First-principles data

TASK gives O_i near the a-Al2O3/a-SiO2 interface (2.7 Å from interface 1 in a-Al2O3, coordinated by 1 Al and 1 Si in the 0 charge state and by 3 Al in the -2 charge state) (remark: one site in one model; includes a wider rearrangement of the stack; the defect moves or rebonds away from this site; not converged with the cell's size; the same calculation in HSE06 missed its lab check) a Fermi level above the amorphous Al2O3 VBM at which charge states 0 and -2 have equal formation energy of 0.27 eV.